Calculated properties

## SrAgCrSe3 in P21/m, Br substituting for Se (next to 3 Ag and 1 Cr), 8.33% Br
DFT (PBEsol) results
remark: doubtful: the moment doesn't fit the electron count, so bands are partly filled on this k-mesh
net μ_spin per cell: 12.78 μ_B
max. atomic spin moment m_s: 3.240 μ_B

## monoclinic YLuGe2O7 in C2, No. 5, H_O center (site 3 of 4), on 1 of 21 sublattice sites
r2SCAN meta-GGA results
net μ_spin per cell: 1 μ_B
max. atomic spin moment m_s: 0.092 μ_B

## Ag2PbGeS4 in Ama2, Br substituting for S (site 3 of 3), 12.5% Br
DFT (PBEsol) results
net μ_spin per cell: 1 μ_B
max. atomic spin moment m_s: 0.188 μ_B

## cubic SnS2 in Fd-3m, No. 227, Fe_Sn center, dopant: Fe, 25%
DFT (PBEsol) results
net μ_spin per cell: 2 μ_B
max. atomic spin moment m_s: 1.653 μ_B

## monoclinic Ba2GeSe4 in P21/m, No. 11, Fe_Ge center, on 1 of 4 sublattice sites
BLYP results
net μ_spin per cell: 4 μ_B
max. atomic spin moment m_s: 3.138 μ_B

## triclinic LiMoS2 in P-1, No. 2, N_S center (site 3 of 4), on 1 of 24 sublattice sites
r2SCAN+rVV10 results
net μ_spin per cell: 1 μ_B
max. atomic spin moment m_s: 0.811 μ_B

## SrBi2ZrO6 in R3, neutral Bi-on-Sr antisite, 40-atom cell
rev-vdW-DF2 results
net μ_spin per cell: 0.998 μ_B
max. atomic spin moment m_s: 0.346 μ_B

## L10 NiFe in P4/mmm, No. 123, In_Ni center, on 1 of 16 sublattice sites
r2SCAN meta-GGA results
remark: doubtful
net μ_spin per cell: 55 μ_B

## In3AlAs2Sb2 in Pmm2, neutral In-on-Sb antisite (next to 4 In), 32-atom cell
DFT (PBEsol) results
remark: doubtful
net μ_spin per cell: 0.435 μ_B
max. atomic spin moment m_s: 0.043 μ_B

## rock-salt ZnO in Fm-3m, No. 225, vanadium substitutional on zinc, dopant: V, 12.5%
BLYP results
remark: doubtful: the moment doesn't fit the electron count, so bands are partly filled on this k-mesh
net μ_spin per cell: 2.837 μ_B
max. atomic spin moment m_s: 2.543 μ_B

## monoclinic HfCl2Br2 in P2/c, No. 13, Te_Br center, on 1 of 12 sublattice sites
rVV10 results
net μ_spin per cell: 1 μ_B
max. atomic spin moment m_s: 0.470 μ_B

## Zn4S3Se in Pmc21, B substituting for Zn (site 2 of 4), 1 in 16
r2SCAN meta-GGA results
remark: doubtful: the moment doesn't fit the electron count, so bands are partly filled on this k-mesh
net μ_spin per cell: 0.630 μ_B
max. atomic spin moment m_s: 0.123 μ_B

## cubic CaPbF6 in Fm-3m, No. 225, In_Pb center, on 1 of 4 sublattice sites
DFT (PBEsol) results
net μ_spin per cell: 1 μ_B
max. atomic spin moment m_s: 0.129 μ_B

## wurtzite GaN in P63mc, V substituting for Ga, 1 in 24
DFT-LDA results
net μ_spin per cell: 1.944 μ_B
max. atomic spin moment m_s: 1.938 μ_B

## rhombohedral Ga4Al3P3Sb4 in R3m, No. 160, Si_P center (site 3 of 3), dopant: Si, 16.7%
DFT-LDA results
remark: doubtful
net μ_spin per cell: 0.000 μ_B
max. atomic spin moment m_s: 0.000 μ_B

## triclinic ReGe5N6O3 in P1, No. 1, pair in the middle configuration
DFT (PBEsol) results
net μ_spin per cell: 2 μ_B
max. atomic spin moment m_s: 0.407 μ_B
defect–defect interaction energy (negative if attractive): -0.275 eV

## β-InSe in P63/mmc, Mn substituting for In, 1 in 16
r2SCAN+D3(BJ) results
net μ_spin per cell: 3.999 μ_B
max. atomic spin moment m_s: 4.190 μ_B

## γ-TeO2 in P212121, No. 19, P_O center (next to 1 Te), dopant: P, 12.5%
MS0 results
net μ_spin per cell: 0.999 μ_B
max. atomic spin moment m_s: 0.365 μ_B

## Hg2Zn3S3Se2 in R3m, neutral Zn interstitial, 40-atom cell
r2SCAN meta-GGA results
net μ_spin per cell: 0.000 μ_B
max. atomic spin moment m_s: 0.000 μ_B

## CaPb2Br6, Te_Br center (next to 3 Pb) in a sheet, on 1 of 18 sublattice sites
rev-vdW-DF2 results
net μ_spin per cell: 1 μ_B
max. atomic spin moment m_s: 0.340 μ_B

## scheelite-type CaMoO4 in I41/a, Pt substituting for Mo, 1 in 4
r2SCAN meta-GGA results
net μ_spin per cell: 2 μ_B
max. atomic spin moment m_s: 0.616 μ_B

## tetragonal Pd2Ni in I4/mmm, No. 139, V_Ni[0] center, supercell size: 27 atoms
DFT (PBEsol) results
remark: doubtful
net μ_spin per cell: 11.19 μ_B

## rhombohedral SrPuO4 in R-3m, No. 166, Ta_Pu center, dopant: Ta, 14.3%
HSEsol results
net μ_spin per cell: 11 μ_B
max. atomic spin moment m_s: 2.580 μ_B

## orthorhombic Li2O in Pnma, No. 62, Si_Li center (4-fold site), on 1 of 32 sublattice sites
DFT (PBEsol) results
net μ_spin per cell: 1 μ_B
max. atomic spin moment m_s: 0.092 μ_B

## stannite Cu2HgGeS4 in I-42m, Ni substituting for Hg, 1 in 4
DFT (PBEsol) results
remark: doubtful: the moment doesn't fit the electron count, so bands are partly filled on this k-mesh
net μ_spin per cell: 1.191 μ_B
max. atomic spin moment m_s: 0.684 μ_B

## delta-GaSe in P63mc, Cd substituting for Ga (site 2 of 4), 12.5% Cd
rVV10 results
remark: doubtful
net μ_spin per cell: 0.156 μ_B
max. atomic spin moment m_s: 0.101 μ_B

## triclinic Ga5Al2N5P2 in P1, No. 1, V_Al[0] center (4-fold site), supercell size: 28 atoms
DFT (PBEsol) results
remark: doubtful
net μ_spin per cell: 0.011 μ_B
max. atomic spin moment m_s: 0.004 μ_B

## SrAlSiN3 in P21, neutral Al-on-Sr antisite, 48-atom cell
DFT (PBEsol) results
net μ_spin per cell: 1 μ_B
max. atomic spin moment m_s: 0.131 μ_B

## BaSrSi in F-43m, neutral Si vacancy, 24-atom cell
N12 results
net μ_spin per cell: 2 μ_B
max. atomic spin moment m_s: 0.050 μ_B

## n = 2 Ruddlesden–Popper Sr3Ti2O7, Co_Ti center, on 1 of 4 sublattice sites
r2SCAN meta-GGA results
net μ_spin per cell: 1 μ_B
max. atomic spin moment m_s: 0.718 μ_B

## BaYF5 in P4/mmm, neutral Ba vacancy, 28-atom cell
mBJ results
net μ_spin per cell: 2 μ_B
max. atomic spin moment m_s: 0.478 μ_B

## tetragonal Sr2FeAlO6 in P4/mmm, No. 123, V_Al[0] center, supercell size: 40 atoms
HSE06 hybrid DFT results
remark: doubtful
net μ_spin per cell: 9.095 μ_B